- HgH2PO4 (space group P21/c): HSE06+D3 total magnetic moment per atom 0.00 μB per atom